Computed values

[r2SCAN meta-GGA] In₂LiKO₄ [#63]: atomic volume = 12.6 Å^3/atom
[r2SCAN meta-GGA] Zn₂CuFe [#123]: bulk modulus K = 133 GPa